Within r²SCAN, Hf2PtNiGe2 in P-4m2 is found to have a lowest ω_opt(Γ) (< 0 if imaginary) of 108.4 cm-1, a directionally averaged lattice thermal conductivity κL at 300 K of 12.42 W m-1 K-1, a lattice thermal conductivity perpendicular to the c axis at 300 K of 13.08 W m-1 K-1, a κph ∥ c at 300 K of 11.12 W m-1 K-1 and an orientation-averaged phonon thermal conductivity at 300 K for isotopically pure material of 12.71 W m-1 K-1.
Heusler GaMnCo2 was studied in r²SCAN, where its lowest ω_opt(Γ) (< 0 if imaginary) equals 228.7 cm-1.
Sn2GeC5 in Pm was studied in r²SCAN, where its lowest ω_opt(Γ) (< 0 if imaginary) equals 42.80 cm-1.
Within WC, L12 Pd3Ti is found to have a lowest ω_opt(Γ) (< 0 if imaginary) of 153.6 cm-1.